1. InGaAlAs<sub>3</sub> (No. 156), neutral As vacancy (next to 3 Al and 1 In), supercell of 24 atoms: PBEsol mean outward displacement of first-shell atoms from the defect site -0.207 angstrom, max. displacement of host atoms 0.954 angstrom